Calculations on the palladium bismuth antimonide Pd$_{3}$BiSb in C2/m, No. 12 with DFT-r2SCAN yield a width of hyperbolic range of 0.00 eV and a mean interband ε2 from 800 to 2500 nm of 45.
With DFT-r2SCAN, we obtain for the nickel platinum oxide Ni$_{3}$PtO in Pm$\bar{3}$m, No. 221 an absorption of a small sphere in water (400 to 700 nm) of 18 μm²/μm³ and an absorption of a small sphere in water (700 to 1350 nm) of 4.7 μm²/μm³.
Calculations on the barium protactinium osmium oxide Ba$_{2}$PaOsO$_{8}$ in P$\bar{1}$, No. 2 with DFT-HSE06 yield a sizes of the largest moments within atomic spheres (Os) of 0.37 μB and a sizes of the largest moments within atomic spheres (O) of 0.11 μB.
With DFT-r2SCAN, we obtain for the strontium calcium iron arsenide SrCa$_{2}$Fe$_{6}$As$_{6}$ in C2/m, No. 12 a net magnetic moment of 0.00 μB/atom.
Calculations on MgMnNi₂C in P4/mmm, no. 123 with DFT-r2SCAN yield a reflectance (450 nm) of 49 %, a reflectance (550 nm) of 51 %, a reflectance (633 nm) of 57 % and a reflectance (650 nm) of 57 %.
Calculations on the Y-Au-Ga compound Y$_{4}$AuGa$_{3}$ in Pmm2, No. 25 with DFT-r2SCAN (remark: metallic, and in good metals electrons carry most of the heat) yield a bulk over shear modulus of 1.87, a longitudinal sound speed of 4.43 km/s, a transverse sound speed of 2.47 km/s, a mean sound speed of 2.75 km/s, a Debye temperature of 284 K and a minimum lattice thermal conductivity of 0.63 W/(m K).
Calculations on C13H24ClNO in P-1 with r2SCAN+rVV10 yield an electrons per atom (filled shells, C 2p) of 3.0, a band centre from the valence band top (filled shells, C 2p) of -4.45 eV, an electrons per atom (filled shells, H 1s) of 0.7, a band centre from the valence band top (filled shells, H 1s) of -4.92 eV, an electrons per atom (filled shells, O 2p) of 5.0 and a band centre from the valence band top (filled shells, O 2p) of -2.89 eV.
With DFT-HSE06, we obtain for Hf$_{3}$GeO$_{8}$ in I$\bar{4}$2m, No. 121 a calculated band gap of 6.38 eV.
With DFT-r2SCAN, we obtain for LaSe2F in C2/m an electron mass (at 15° from a) of 0.21 m_e, an electron mass (at 15° from the normal to the ab plane) of 0.47 m_e and an electron mass (along b) of 0.65 m_e.
Calculations on the calcium yttrium tantalum nitride Ca$_{2}$YTaN$_{4}$ in P2/m, No. 10 with DFT-r2SCAN yield a nearest neighbours (Ta–N) of 2.11 Å, a nearest neighbours (Y–N) of 2.34 Å and a nearest neighbours (Ca–N) of 2.42 Å.
Calculations on Cu$_{2}$Mn$_{3}$VP$_{6}$O$_{24}$ in P1, No. 1 with r2SCAN+U yield an electron density of states mass of 6.4 m_e, an effective density of conduction states at 300 K of 4e+20 per cm³, a distance to the next conduction band of its spin of 0.50 eV, a distance to the conduction bottom of the other spin of 0.42 eV, a hole density of states mass of 13 m_e and an effective density of valence states at 300 K of 1.2e+21 per cm³.
With r2SCAN+rVV10, we obtain for C$_{12}$S$_{2}$Cl$_{10}$ in C2/c, No. 15 an energy above hull of 123 meV/atom, a cohesive energy of 4.71 eV/atom and a density of 2.19 g/cm³.